crystal, symmetry, method, result, lab value
LiAgCr2O4, "P-3m1, #164", r2SCAN+U, calculated direct band gap 2.47 eV, -
lithium aluminum disulfide, "Pna21, #33", DFT-HSE06, calculated direct band gap 5.41 eV, -
Rb2AgBSe4, "Cm, #8", DFT-HSE06, calculated direct band gap 2.10 eV, -
K3SiTe3, "C2/m, #12", DFT-HSE06, calculated direct band gap 2.88 eV, -
LuYCl3, "C2/m, #12", HSEsol, calculated direct band gap 1.39 eV; theoretical density 4.98 g/cc; ΔE vs. competing phases -1 meV per atom, -
Ag2ZrTe3, "C2/m, #12", DFT-HSE06, calculated direct band gap 1.09 eV, -
NbOsSb, "F-43m, #216", DFT-PBE, calculated direct band gap 1.49 eV, -
Bi2MnFeO6, "P1, #1", r2SCAN+U, calculated direct band gap 1.23 eV, -
CsAuCl6, "R-3m, #166", DFT-HSE06, calculated direct band gap 1.75 eV, -
Li2AgI3, "P-3m1, #164", DFT-HSE06, calculated direct band gap 3.99 eV, -
Cs2NbSBr5, I4mm, DFT-r2SCAN, calculated direct band gap 1.68 eV, -
calcium tetrafluoroborate, "P21, #4", DFT-HSE06, calculated direct band gap 10.80 eV, -
Na2TiO3, "C2/c, #15", DFT-HSE06, calculated direct band gap 4.01 eV, -
NiAlF6, "R-3, #148", r2SCAN+U, calculated direct band gap 1.67 eV, -
Ba2SiSe4, "P21/m, #11", r2SCANh, calculated direct band gap 3.44 eV; theoretical density 4.76 g/cc; ΔE vs. competing phases -82 meV per atom, "density 4.9 g/cm³ (monoclinic, calculated from X-ray cell)"
rhombohedral iron trifluoride, -, r2SCAN+U, calculated direct band gap 4.15 eV, -
LaPaS4, R-3m, DFT-HSE06, calculated direct band gap 2.78 eV, -
AuIrS2, "R-3m, #166", DFT-HSE06, calculated direct band gap 2.49 eV, -
SrAcCuSe3, Cmcm, DFT-HSE06, calculated direct band gap 2.56 eV; theoretical density 6.05 g/cc; ΔE vs. competing phases 30 meV per atom, -
CsYCd3S5, R3m, DFT-HSE06, calculated direct band gap 2.67 eV, -
Eu2HBO5, "P1, #1", DFT-r2SCAN, calculated direct band gap 0.22 eV, -
Cu2Mn3O8, "C2/m, #12", DFT-r2SCAN, calculated direct band gap 0.78 eV, -
Mg2Fe(CN)6, "P-31m, #162", DFT-r2SCAN, calculated direct band gap 4.58 eV, -
chalcopyrite-type zinc silicon diphosphide, -, DFT-HSE06, calculated direct band gap 1.98 eV, smallest direct gap 2.96 eV (298 K)
Li5PO, "Cmc21, #36", DFT-HSE06, calculated direct band gap 2.79 eV, -
Rb4N5(N3)Br2, "Amm2, #38", DFT-HSE06, calculated direct band gap 4.95 eV, -
Rb2HgPdCl6, "I4/mmm, #139", DFT-HSE06, calculated direct band gap 2.16 eV, -
CsRbCN2, "P-3m1, #164", DFT-HSE06, calculated direct band gap 3.47 eV, -
Ca3YBN4, C2/m, DFT-r2SCAN, calculated direct band gap 1.35 eV, -
strontia, "R3m, #160", DFT-HSE06, calculated direct band gap 3.89 eV, "SrO (NaCl type, Fm-3m): smallest direct gap 5.79 eV (single crystal, 2 K, direct gap at X point)"
Ga2AlTe3, Cm, r2SCAN+rVV10, calculated direct band gap 1.38 eV, -
boric oxide, "Cc, #9", DFT-HSE06, calculated direct band gap 8.36 eV, -